Simulation summary

rhombohedral Mo2 O5 Si1 (R32, rhombohedral); r2SCAN; highest magnetic moment on any atom 0.34 Bohr magnetons; saturation magnetization 0.00 T; absolute value of the spin polarization at EF 0.00 %
Cu3RuO4 (C2/m); r2SCANh (remark: the magnetic order is undecided); highest magnetic moment on any atom 1.15 Bohr magnetons; saturation magnetization 0.00 T; lowest energy among non-FM spin configurations, referenced to FM -54 meV per magnetic atom
hexagonal Fe3 Ni1 (P6_3/mmc, hexagonal); PBEsol; highest magnetic moment on any atom 1.40 Bohr magnetons; saturation magnetization 0.00 T; absolute value of the spin polarization at EF 0.00 %; lowest energy among non-FM spin configurations, referenced to FM -34 meV per magnetic atom
CuSO4·H2O (P-1); r2SCAN+U; highest magnetic moment on any atom 0.77 Bohr magnetons; saturation magnetization 0.00 T; lowest energy among non-FM spin configurations, referenced to FM -1 meV per magnetic atom